DFT results

transition-state theory on optB88-vdW//r2SCAN+rVV10 (no better than guessing on published processes) predicts that the initial uptake of bis(1-dimethylamino-2-propoxo)copper with no inhibitor on bare TiN(100) versus amorphous Si3N4 with 4.3 NH2 and 4.3 NH per nm² (precursor at 10 Pa) (remark: r2SCAN+rVV10 missed its lab check on sticking probabilities; first steps on ideal surfaces, not a film's selectivity; one patch of a glass that a learned potential made; the limits are for a further step that takes 1 s or no time; the slab has a lower form; this approach missed its lab check on selectivity; uptake on TiN(100) may be too high) has a lower limit of log10 of the uptake rate on TiN(100) over that on Si3N4 (150 °C) of 0.0 and a upper limit of log10 of the uptake rate on TiN(100) over that on Si3N4 (150 °C) of 1.9.